Simulation summary

crystal; method; relative total energy ΔE of the PbFCl-type polymorph [meV per atom]
half-Heusler MgPtSn; r²SCAN; 171